Computed values

PBE predicts that AgTaS3 (space group R3c) has an energy of formation of -0.55 eV/atom.

MACE-MPA-0 (machine-learned potential) gives ordered Mg₀.₈Zn₀.₂O (space group I4/m) an energy of formation of -2.56 eV/atom.

revPBE predicts that La₂Ag₄LiMg (space group P4/mmm) (remark: doubtful: it includes the strain energy of another functional's geometry) has an energy of formation of -0.19 eV/atom.

r²SCAN+D3(BJ)-ATM+SOC predicts that AuAlI4 (space group R-3m) (remark: doubtful: it includes the strain energy of another functional's geometry) has an energy of formation of -0.38 eV/atom.

MS2 predicts that HfZr2MoN4 (space group Pmm2) (remark: doubtful: it includes the strain energy of another functional's geometry) has an energy of formation of -1.46 eV/atom.

PBEsol gives ordered Sn₀.₅Ge₀.₂₅Si₀.₂₅ (space group R3m) an energy of formation of 0.07 eV/atom.

LDA predicts that Al3PAs2 (space group I-4m2) has an energy of formation of -0.54 eV/atom.

PBE+U gives Ba₄CrO₆ (space group R-3c) an energy of formation of -2.74 eV/atom.

MACE-MPA-0 (machine-learned potential) gives NbP (space group P-6m2) an energy of formation of -1.01 eV/atom.

r2SCAN predicts that MgSiAs₂ (space group Pna2₁) (remark: doubtful: it includes the strain energy of another functional's geometry) has an energy of formation of -0.42 eV/atom.

PBEsol gives ordered In₀.₅Al₀.₅As₀.₅Sb₀.₅ (space group Pm) an energy of formation of -0.16 eV/atom.

PBEsol predicts that CaPbZrTiO₆ (space group P4mm) has an energy of formation of -2.87 eV/atom.